Calculated properties

Within PBEsol+DMFT, AgRhS$_2$ in R$\bar{3}$m, #166 is found to have a maximum PM-phase persistent d-shell moment of 0.000 μB and an instantaneous d-shell moment (maximum over sites) of 1.162 μB.
Within PBEsol+DMFT, NiSnF$_6$ in R$\bar{3}$, #148 is found to have a maximum PM-phase persistent d-shell moment of 1.928 μB and an instantaneous d-shell moment (maximum over sites) of 1.946 μB.
antiperovskite Cr$_3$PtN was studied in PBEsol+DMFT (remark: not the ground state), where its maximum PM-phase persistent d-shell moment equals 0.903 μB, its instantaneous d-shell moment (maximum over sites) equals 2.244 μB and its quasiparticle mass enhancement 1/Z equals 1.945.
Within PBEsol+DMFT, RuPt in P4/mmm, #123 is found to have a maximum PM-phase persistent d-shell moment of 0.245 μB, an instantaneous d-shell moment (maximum over sites) of 1.620 μB and a quasiparticle mass enhancement 1/Z of 1.196.
TiSiC$_2$ in P$\bar{4}$m2, #115 was studied in PBEsol+DMFT, where its maximum PM-phase persistent d-shell moment equals 0.047 μB and its instantaneous d-shell moment (maximum over sites) equals 1.441 μB.
Fe2Si in P-3m1 was studied in PBEsol+DMFT, where its maximum PM-phase persistent d-shell moment equals 2.295 μB and its instantaneous d-shell moment (maximum over sites) equals 2.569 μB.
Within PBEsol+DMFT, Ru$_2$Rh$_3$Al$_5$ in P4/mmm, #123 is found to have a maximum PM-phase persistent d-shell moment of 0.076 μB, an instantaneous d-shell moment (maximum over sites) of 1.359 μB and a quasiparticle mass enhancement 1/Z of 1.117.
Within PBEsol+DMFT, FeN (iron mononitride) in I4/mmm, #139 is found to have a maximum PM-phase persistent d-shell moment of 1.860 μB, an instantaneous d-shell moment (maximum over sites) of 2.444 μB and a quasiparticle mass enhancement 1/Z of 3.878.